Simulation summary

[PBEsol ΔSCF on HSE06 geometries] amorphous HfO2 on an amorphous InGaZn4O7 substrate, Hf atom (bonded to 5 O at 1.99 to 2.16 Å; 2.4 Å from the defect's centre; 0.4 Å into the amorphous HfO2 from the interface) at an O vacancy (charge +2; 0.6 Å into the amorphous InGaZn4O7 from the interface) in a stack (remark: atoms' shifts narrowly missed their lab check; one small model of the interface; includes a wider rearrangement of the stack; the frozen core made Hf's shifts 21% too large in test molecules): core-level Hf 4f binding-energy shift (relative to the mean line inside the amorphous HfO2 without the defect) = 0.38 eV, initial-state part of the Hf 4f shift (relative to the mean line inside the amorphous HfO2 without the defect) = 0.39 eV, final-state (screening) part of the Hf 4f shift (relative to the mean line inside the amorphous HfO2 without the defect) = -0.01 eV
[hybrid DFT (HSE06)] wurtzite GaN (P63mc), Cd on Ga's site next to Sc on Ga's site, charge 0, spin 1/2, about Cs symmetry, nucleus: Cd with 4 N at 2.14 to 2.28 Å, part of the defect, 2.28 Å from the atom with the most spin: net spin on the atom (in its Voronoi cell) = 0.041 electrons, net s spin on the atom (in its PAW sphere) = -0.017 electrons, net p spin on the atom (in its PAW sphere) = 0.023 electrons, net d spin on the atom (in its PAW sphere) = 0.042 electrons, net f spin on the atom (in its PAW sphere) = 0.003 electrons
[r2SCAN-D4//ωB97X-D3(BJ)] the gas-phase reaction MoCp2 + SiF(OH)(OSiH3)2 → MoH(OSiF(OSiH3)2)Cp2, second reactant: a molecular model of a silanol beside a fluoride; surface modeled: silica (remark: not checked against measurements): activation enthalpy at 298 K (from separated reactants, triplet path) = 42.6 kJ/mol
[PBEsol on r2SCAN geometries] Ti2AlN (P63/mmc, hexagonal), diffusion of interstitial Sn (remark: not checked against measurements): migration barrier (within the (001) plane) = 1.20 eV, upper bound on the migration barrier (in all three dimensions) = 12.70 eV, solution energy at the highest saddle (against bulk Sn) = 3.40 eV
[DFT-PBEsol] α-cristobalite SiO2(101) slab bearing 4.9 single silanols (≡Si-OH) per square nanometer of surface, band of the antisymmetric C-H stretch of CH3 bonded to Si (6 modes per cell) at the reacting site before the step O-SiMe3* + BCl3 → O-BCl2* + SiMe3Cl (earlier: SiMe3(NMe2) binds at O-H and loses NMe2 as HNMe2), simulation cell of 1.6 nm²: mean length of the stretching bonds = 1.104 Å
[PBEsol on r2SCAN geometries] NbSi2 (P6222), dissolved Zn, rich limits set by the pure elements or spontaneous vacancies, ignoring other compounds (remark: not checked against measurements): equilibrium activation energy of diffusion as an interstitial, from its most stable site (Nb-rich) = 4.06 eV, equilibrium activation energy of diffusion as an interstitial, from its most stable site (Si-rich) = 3.07 eV
[ωB97X-D3(BJ)] homogeneous gas-phase protolytic reaction between B(CH3)(NH2)2 and NH3 producing B(NH2)3 and CH4: B-C distance (reacting bond in the first reactant) = 1.59 Å, B-C Mayer bond order (reacting bond in the first reactant) = 1.17, Hirshfeld charge on the B in the first reactant = 0.18 e, H-N distance (reacting bond in the second reactant) = 1.01 Å, H-N Mayer bond order (reacting bond in the second reactant) = 1.00
[DFT (r2SCAN)] ordinary-density a-SiO2 from a bond-switching model, with one extra Ag atom, for q = 0, averaged over cells with only the lowest-energy site of each counted (remark: not checked against measurements; the glass is a bond-switching model): solution energy (against bulk Ag) = 2.63 eV, solution energy (against a free Ag atom) = -0.24 eV
[LAK ΔSCF on r2SCAN geometries] amorphous phase of In-Ga-Zn-O with 2:1:3 cation stoichiometry, Zn atom (with a share of the trapped electrons; neighbours O at 1.95 and 2.01 Å; nearest metal Zn at 2.43 Å; 1.57 Å from the defect) at an O vacancy (charge 0; the missing O was bonded to 1 In, 1 Ga and 2 Zn; nearest metals Zn at 1.6 Å, Zn at 1.6 Å, In at 2.0 Å, Ga at 2.3 Å and Zn at 3.3 Å) (remark: not checked against measurements; a learned potential made the glass): core-level Zn 2p binding-energy shift (relative to its element's mean in the defect-free film) = 0.07 eV
[CCSD(T)//ωB97X-D3(BJ)] gas-phase dissociative ionization e⁻ + BMe2(Me-amd) → BMe(Me-amd)⁺ + CH3 + 2 e⁻, Me-amd: N,N'-dimethylacetamidinato (remark: not checked against measurements): thermochemical threshold energy at 0 K = 8.57 eV
[hybrid DFT (HSE06)] Cd on W's site in free-standing monolayer 2H-WS2 (remark: not checked against measurements): formation energy when neutral (from hcp Cd and bcc W) = 6.30 eV
[ωB97M-V//ωB97X-D3(BJ)] gas-phase dissociative ionization e⁻ + Pt(MeCp)HMe2 → PtHMe2⁺ + MeCp + 2 e⁻ (remark: not checked against measurements): thermochemical threshold energy at 0 K = 10.30 eV
[TASK] C replacing O near the interface of an amorphous Al2O3 layer on amorphous InGa3Zn2O8, 1.8 Å into the a-InGa3Zn2O8 from interface 1 (remark: one site in one model; the glass itself may hold the carrier; includes a wider rearrangement of the stack; an unsure charge correction; its depth differs with its charge; the same calculation in HSE06 missed its lab check): transition level above valence band of amorphous InGa3Zn2O8 (+6/+2) = 2.54 eV
[HSE06 ΔSCF on r2SCAN+rVV10 geometries] clean α-Al2O3(0001) surface, B atom (in BCl2; bonded to 2 Cl, and to O of the surface) of the adsorbed product of the step BCl3 → BCl2* + Cl*, areal coverage of 0.73 per square nanometer (remark: not checked against measurements; the product may have lower forms; less sure, as electrons probably drifted into a level that the hole pulls down): core-level B 1s binding-energy shift (relative to B bonded to 3 Cl in gaseous BCl3) = -0.27 eV
[HSE06-D3(BJ) on r2SCAN+rVV10 geometries] one Br atom on free-standing monolayer 1H-WS2 with one S vacancy in the upper face (remark: barely checked against measurements): energy relative to an adatom on the pristine sheet (at its deepest site) = -2.01 eV
[DFT (LDA)] 16-formula-unit rock-salt MgO supercell with 4 Sc_Mg and 2 V_Mg, most stable configuration found, fully relaxed, C2/m symmetry, pseudocubic a ≤ b ≤ c (remark: not checked against measurements): lattice constant a = 4.222 Å, lattice constant b = 4.222 Å, lattice constant c = 4.225 Å, volume per formula unit = 18.82 Å³, largest deviation of a cell angle from 90° = 0.4 degrees